the bcc Mo(110) / Mo-terminated W5Si3-type Mo5Si3(110) junction (listed from the bottom up, matched at 18:4 surface cells, strained by up to 1.8%, each crystal's close-packed rows turned from the last one's by 7°) was studied in r2SCAN (remark: this method missed its lab check; an idealized interface), where its Wa for Mo5Si3 over Mo equals 4.46 J/m^2.
Within r2SCAN+rVV10, OH on clean CoSi2(111) with a Si-Co-Si trilayer termination (coverage 0.91 per nm², intact) (remark: not checked against measurements) is found to have an adsorption energy (negative if bound) of -3.92 eV.
Within HSE06-D3(BJ)//r2SCAN+rVV10 with a ωB97M-V cluster correction, the etch step (*O)SiF3 + COF2(g) → *OCOF + SiF4(g) (COF2 breaking the last Si-O back bond; once the site has reacted with 1 HF) on α-quartz SiO2(0001) with 9.7 F per nm² (1.44 nm² cell) (remark: r2SCAN+rVV10 missed its lab check on barriers) is found to have an energy barrier from the adsorbed reactants to the transition state of 2.66 eV, a relative TS energy (separated reactants = 0) of 2.44 eV, a transition-state energy relative to the adsorbed products of 2.86 eV and an overall activation barrier including desorption (largest uphill energy difference from any state to a later one) of 2.66 eV.
NBr2 → NBr + Br (gas phase) was studied in ωB97M-V//ωB97X-D3(BJ) (remark: not checked against measurements), where its D_0 equals 1.49 eV.
The C-H interstitial pair in copper dialuminide in I4/mcm (θ phase structure, 96-site supercell, 3.86 Å apart, sharing 1 host neighbour, C beside 5 Al, H beside 2 Al) was studied in r2SCAN (remark: not checked against measurements), where its binding energy of the complex (positive if association is favoured) equals 0.126 eV.
Within r2SCAN, the inversion domain boundary of the type IDB* on (11-20) in ZnO in P63mc is found to have an excess volume per unit fault area, ΔV/A of 0.075 Å.
An O atom (bonded to 2 In and 1 Ga at 1.84 to 2.14 Å) (the lower in coupling of 2 such) in amorphous InGaO_x (In/Ga = 1/1) (defect-free, quenched sample 2) was studied in r2SCAN with semicore states (remark: such values missed their lab check; a learned potential made the glass; the sign means little, as η is near 1), where its ¹⁷O QCC (C_Q) equals -4.59 MHz.
a bilayer of α-In2Se3 (fourfold side down) in AbBcA AcCbA stacking (sites lettered from the bottom, anions in capitals) was studied in HSE06-D3(BJ) on r2SCAN+rVV10 geometries (remark: not checked against measurements; a layer's own planes slip at some shifts, so it may keep its form only by symmetry), where its electrostatic potential difference (vacuum above minus vacuum below) equals -2783.8 mV.